DFT results

Ba₄C₂CuLiO₁₀ in I4̄2m, No. 121, uniaxial [100] strain of -0.75% by DFT-HSE06 => lowest optical phonon at the zone centre (negative if imaginary) 47.86 cm⁻¹
paraelectric Al₂BaO₄, uniaxial [0001] strain of +1.5% by DFT-HSE06 => lattice constant a 5.192 Å, lattice constant c 9.021 Å, density 4.026 g/cm³, mean distance to the nearest neighbour 1.918 Å, shortest distance from O to its first shell of neighbours 1.751 Å, longest distance from O to its first shell of neighbours 1.756 Å; vs expt.: unstrained Al2BaO4 (P63): density 3.99 g/cm³; unstrained Al2BaO4 (hexagonal P6_322, P6322): a = 5.221, c = 8.79 Å
Au₂GaY₂ in Cmmm, No. 65 by DFT (LDA) => lowest optical phonon at the zone centre (negative if imaginary) 69.48 cm⁻¹
Au₄InSn₃ in Pmm2, No. 25 by DFT-HSE06 => density of states within about 0.2 eV of the Fermi level 0.249 states/eV per atom